formula, space group, case, method, remark, result
Sc3CoIn2, P4/mmm, (110) in-plane biaxial strain of +1.2%, hybrid DFT (HSE06), -, density of states within about 0.2 eV of the Fermi energy 0.267 states/eV per atom; maximum site-projected spin moment 1.820 Bohr magnetons; E_strained − E_unstrained 2.748 meV/atom; mean in-plane stress σ∥ (positive = tensile) 1.827 GPa
NbCu3, P4/mmm, -, N12-SX, -, density of states within about 0.2 eV of the Fermi energy 0.367 states/eV per atom; average Fermi velocity 7.718 10⁵ m/s
Ca2MgCo2, Immm, at the lattice parameters of Ca2MgRh2, hybrid DFT (HSE06), -, density of states within about 0.2 eV of the Fermi energy 0.499 states/eV per atom; spin polarisation near the Fermi level -21.32 %; maximum site-projected spin moment 1.910 Bohr magnetons
RuRhPt2, P4/mmm, -, DFT (PBEsol), -, density of states within about 0.2 eV of the Fermi energy 1.516 states/eV per atom; average Fermi velocity 3.525 10⁵ m/s; Voigt–Reuss–Hill shear modulus 146.0 GPa; VRH Young's modulus 378.0 GPa; elastic tensor component C11 461.9 GPa; elastic tensor component C12 220.4 GPa
BaHfBi2, R-3m, +2% biaxial strain in the (0001) plane, DFT (r2SCAN), -, density of states within about 0.2 eV of the Fermi energy 0.176 states/eV per atom; average Fermi velocity 5.185 10⁵ m/s; E_strained − E_unstrained 5.836 meV/atom; mean in-plane stress σ∥ (positive = tensile) 1.371 GPa
MoRu2Ni, P-6m2, at 6 GPa, WC, -, density of states within about 0.2 eV of the Fermi energy 1.288 states/eV per atom; average Fermi velocity 3.155 10⁵ m/s
VRuCo2, P4/mmm, -, DFT (PBEsol), -, density of states within about 0.2 eV of the Fermi energy 0.978 states/eV per atom; average Fermi velocity 3.319 10⁵ m/s; Voigt–Reuss–Hill shear modulus 154.1 GPa; VRH Young's modulus 392.0 GPa; elastic tensor component C11 406.9 GPa; elastic tensor component C12 244.8 GPa
rhombohedral Bi, R-3m, -, HSE12, -, density of states within about 0.2 eV of the Fermi energy 0.036 states/eV per atom
PdPt5Cu2, I4/mmm, -, WC, -, density of states within about 0.2 eV of the Fermi energy 0.881 states/eV per atom
LaZn3Si, I4mm, at the lattice parameters of LaZn3Al, DFT (PBEsol), -, "density of states within about 0.2 eV of the Fermi energy 0.346 states/eV per atom; direction-averaged Drude plasma frequency 4.493 eV; basal-plane Drude plasma energy ħω_p 4.546 eV; bare c-axis plasma frequency ωp,c 4.385 eV; directionally averaged resistivity–mean free path product 16.88 10⁻¹⁶ Ω m²; resistivity–mean free path product in the basal plane 16.64 10⁻¹⁶ Ω m²"
TiAgB, Cmcm, "ε_biax = +2.4% in the (100) plane, all other strains zero", DFT (PBEsol), -, density of states within about 0.2 eV of the Fermi energy 0.441 states/eV per atom; E_strained − E_unstrained 16.25 meV/atom; mean in-plane stress σ∥ (positive = tensile) 8.250 GPa
L12 Pt3Ag, -, uniaxial strain ∥ [001]: -1.6%, DFT (PBEsol), doubtful, density of states within about 0.2 eV of the Fermi energy 0.907 states/eV per atom
CaPtGeH, P4/nmm, -, SCAN, -, density of states within about 0.2 eV of the Fermi energy 0.407 states/eV per atom
In2Te, P-3m1, -, hybrid DFT (HSE06), -, density of states within about 0.2 eV of the Fermi energy 0.259 states/eV per atom
SrAu2, Fd-3m, -, DFT (PBEsol), -, density of states within about 0.2 eV of the Fermi energy 0.661 states/eV per atom
Mg2ScCu3, P4/mmm, on the lattice of Mg2ScPd3, DFT (PBEsol), -, density of states within about 0.2 eV of the Fermi energy 0.417 states/eV per atom
Rh3CuAl2, P4/mmm, -, DFT (r2SCAN), -, "density of states within about 0.2 eV of the Fermi energy 0.457 states/eV per atom; direction-averaged Drude plasma frequency 5.117 eV; basal-plane Drude plasma energy ħω_p 5.475 eV; bare c-axis plasma frequency ωp,c 4.311 eV; directionally averaged resistivity–mean free path product 11.00 10⁻¹⁶ Ω m²; resistivity–mean free path product in the basal plane 9.408 10⁻¹⁶ Ω m²"
HfTi3Zr4N2, Fmmm, -, MS-B86bl, -, density of states within about 0.2 eV of the Fermi energy 0.903 states/eV per atom
Sc4PdAg, Cmmm, -, WC, -, density of states within about 0.2 eV of the Fermi energy 1.680 states/eV per atom
HgBe3S2Te2, P3m1, -, DFT (r2SCAN), -, density of states within about 0.2 eV of the Fermi energy 0.194 states/eV per atom
AlPd2, I4/mmm, at the lattice parameters of AlAu2, DFT (r2SCAN), -, density of states within about 0.2 eV of the Fermi energy 0.411 states/eV per atom; average Fermi velocity 7.513 10⁵ m/s
Hf3Ge, Pm-3m, -, hybrid DFT (HSE06), -, density of states within about 0.2 eV of the Fermi energy 0.518 states/eV per atom; average Fermi velocity 4.839 10⁵ m/s
CaLa2Te3, P-3m1, +1.8% shear deformation between [0001] and [1-100], WC, -, density of states within about 0.2 eV of the Fermi energy 0.505 states/eV per atom
LuAg2, I4/mmm, -, optPBE-vdW, -, "density of states within about 0.2 eV of the Fermi energy 0.355 states/eV per atom; average Fermi velocity 6.565 10⁵ m/s; direction-averaged Drude plasma frequency 4.960 eV; basal-plane Drude plasma energy ħω_p 5.094 eV; bare c-axis plasma frequency ωp,c 4.682 eV; directionally averaged resistivity–mean free path product 15.68 10⁻¹⁶ Ω m²"
InGa4P2Sb3, R3m, -, DFT (r2SCAN), -, density of states within about 0.2 eV of the Fermi energy 0.029 states/eV per atom
W2Ru5Al, Amm2, -, DFT (PBEsol), -, density of states within about 0.2 eV of the Fermi energy 0.808 states/eV per atom; Voigt–Reuss–Hill shear modulus 107.0 GPa; VRH Young's modulus 287.2 GPa; VRH Poisson's ratio 0.343; longitudinal wave velocity of the polycrystalline aggregate 5.780 km s⁻¹; shear sound speed (polycrystalline) 2.827 km s⁻¹
TiIrRhIn, I-4m2, -, hybrid DFT (HSE06), -, density of states within about 0.2 eV of the Fermi energy 0.230 states/eV per atom; average Fermi velocity 7.916 10⁵ m/s; Voigt–Reuss–Hill shear modulus 101.8 GPa; VRH Young's modulus 264.5 GPa; elastic tensor component C11 314.7 GPa; elastic tensor component C12 161.0 GPa
Rh2In2Sn, P-3m1, (0001) in-plane biaxial strain of +3%, DFT (PBEsol), -, density of states within about 0.2 eV of the Fermi energy 0.498 states/eV per atom; E_strained − E_unstrained 24.86 meV/atom; mean in-plane stress σ∥ (positive = tensile) 6.740 GPa
SnAs, P63/mmc, on the lattice of AlAs, M06-SX, -, density of states within about 0.2 eV of the Fermi energy 0.201 states/eV per atom; average Fermi velocity 13.42 10⁵ m/s
Nb6Mo, C2/m, -, DFT (r2SCAN), -, density of states within about 0.2 eV of the Fermi energy 1.180 states/eV per atom
PtCoSi, F-43m, -, DFT (PBEsol), -, density of states within about 0.2 eV of the Fermi energy 0.512 states/eV per atom; average Fermi velocity 5.678 10⁵ m/s; Voigt–Reuss–Hill shear modulus 79.17 GPa; VRH Young's modulus 212.2 GPa; elastic tensor component C11 376.7 GPa; elastic tensor component C12 143.6 GPa
VRuAgZn, F-43m, at the lattice parameters of VRuRhZn, EV93, -, density of states within about 0.2 eV of the Fermi energy 0.880 states/eV per atom; average Fermi velocity 2.992 10⁵ m/s; spin polarisation near the Fermi level 26.25 %; maximum site-projected spin moment 1.108 Bohr magnetons